First-principles data

crystal; space group; system; theory; result; experiment
PbI2; P63/mmc; -; HSE06+D3; formation energy per atom -0.59 eV atom⁻¹; PbI2 (CdI2 type, P-3m1): formation enthalpy = -41.85 kcal/mol (298 K)
ReCuAl2(211) slab; P4/mmm; -; DFT-r2SCAN; work function Φ 4.54 eV; -
Ag2ZnGeSe4; I-4; -; DFT-HSE06; calculated lowest direct bandgap 1.25 eV; -
SnTe2(0001) slab; P-3m1; -; r2SCAN+rVV10; surface energy 0.16 J/m^2; -
Sr2CuTaO6; I4/m; -; r2SCAN+U; formation energy per atom -2.69 eV atom⁻¹; -
CuAlSi2As4; Pc; -; DFT-HSE06; "BTE-calculated a-axis lattice thermal conductivity κ_L at T = 300 K at the HSE06 level 22.36 W/(m·K); b-axis lattice thermal conductivity at 300 K (HSE06, phonon BTE) 20.97 W/(m·K); HSE06 κ_ph(300 K) along the crystallographic c axis from the Peierls–Boltzmann equation 20.47 W/(m·K); Λ_50 at 300 K (phonon BTE, HSE06) 385.7 nm; average isotopically pure lattice thermal conductivity at 300 K (BTE, HSE06) 21.44 W/(m·K); τ_4ph⁻¹/τ_tot⁻¹ for heat-carrying phonons at T = 300 K (HSE06, Boltzmann equation) 11.1 %"; -
HfZrBe4(10-12) slab; P6/mmm; -; DFT-PBEsol; surface energy 2.06 J/m^2; -
Lu3BiMo2O12(100) slab; P21/c; -; r2SCAN+U; IP 6.66 eV; -
Y3Au3Bi4; I-43d; temperature: 300, bands: hse06, carriers: holes, doping: 19; AMSET without the carriers' screening of phonons (r2SCAN's bands fitted to HSE06's, without spin-orbit coupling); "thermoelectric power from AMSET for 10¹⁹ holes/cm³ at 300 K 461 μV K⁻¹; maximum p-type power factor at 300 K from AMSET 129.3 μW/(cm K²); maximum p-type power factor along the best axis at 300 K from AMSET 129.3 μW/(cm K²); AMSET p-type PF_best/PF_worst at 300 K and the optimal doping for the best axis 1.0; maximum p-type thermoelectric figure of merit at 300 K (assumed κ_L) 1.80"; -
Be2PoTe; P3m1; -; r2SCAN+rVV10; formation energy per atom -0.28 eV atom⁻¹; -
RbSr10SnSb9; Cc; -; r2SCAN+rVV10; "crystal density 4.98 g/cm³; energy relative to competing phases -2 meV atom⁻¹; atomization energy per atom 3.47 eV atom⁻¹"; -
WSi2; Fddd; -; Boltzmann transport at a constant relaxation time (r2SCAN's bands fitted to HSE06's, with spin-orbit coupling); N_v*K* for holes (p = 10²⁰ cm⁻³, T = 600 K) 1.7; -
Na3IrB; P4/nmm; -; DFT-r2SCAN; volume 24.8 Å³/atom; -
MgIn2SnO6; R3; temperature: 300, bands: hse06, carriers: electrons, doping: 19; strained cells' levels (r2SCAN, without spin-orbit coupling); electron DP constant 5.8 eV; -
Y6Bi2O6Te; I4/mmm; -; r2SCAN, for the best-conducting or the mean polarisation; lowest plasmon energy ħω_p (highest-conductivity or averaged polarization) 1.92 eV; -
PbCu2O2; C2/c; temperature: 300; Boltzmann equation in PET-OMat, on a structure that the potential relaxed and DFT didn't; "mean phonon thermal conductivity κ_ph at 300 K from the Peierls-Boltzmann equation with a learned interatomic potential 2.41 W/(m·K); largest eigenvalue of the κ_l tensor at 300 K (MLIP + BTE) 3.00 W/(m·K); smallest eigenvalue of κ_lat (ML potential, phonon BTE, T = 300 K) 2.06 W/(m·K); max/min LTC anisotropy at 300 K (MLIP-BTE) 1.46; MLIP-BTE average κ_lat at 300 K with no isotope scattering 2.43 W/(m·K); average phonon broadening relative to mode frequency at 300 K from the BTE with a machine-learning force field 2.64 %"; -